{"compound": "OH-terminated α-cristobalite SiO₂(101) bearing 4.9 single Si–OH groups per square nanometer", "system": "S atom (bonded to O and Si of the surface) of reacted atomic S (turned into HOS (with OH from the slab, on Si)), 0.61 nm⁻² coverage", "method": "r2SCAN+rVV10", "remark": "other products may be lower", "d(S–O_surf) [Å]": 1.69, "d(S–Si_surf) [Å]": 2.13, "Δz above the uppermost heavy atom of the adsorbate-free surface [Å]": 0.6}
{"compound": "amorphous Al₂O₃ surface with OH at an areal density of 7.2 nm⁻²", "system": "S atom (bonded to O and Al of the surface; accepting an H bond from O) of reacted atomic S (turned into HOS (with OH from the slab, on Al)), 0.90 nm⁻² coverage", "method": "r2SCAN+rVV10", "remark": "one small patch, and a learned potential made the glass; the surface is metastable, as it has a lower form; other products may be lower", "d(S–O_surf) [Å]": 1.71, "d(S–Al_surf) [Å]": 2.25, "length of the hydrogen bond accepted from oxygen, measured between H and the acceptor [Å]": 2.25, "Δz above the uppermost heavy atom of the adsorbate-free surface [Å]": 0.1}